CsPa3O2N4 [C2/m] by r2SCAN+rVV10 => bulk elastic modulus 93 GPa
CuVMo3S8 [Pnma] by r2SCAN meta-GGA => bulk elastic modulus 69 GPa
La6UO12 [R-3] by r2SCAN meta-GGA => bulk elastic modulus 127 GPa
NiZn2 [Pnma] by r2SCAN meta-GGA => bulk elastic modulus 143 GPa
Magnéli phase Ti8O15 by r2SCAN meta-GGA => bulk elastic modulus 203 GPa
Ta3SiN [Cmcm] by r2SCAN meta-GGA => bulk elastic modulus 266 GPa
Ni9ZnGa2 [P4/mmm] by r2SCAN meta-GGA => bulk elastic modulus 200 GPa
TlAl7Cr7SnSb8O48 [P1] by r2SCAN+U => bulk elastic modulus 225 GPa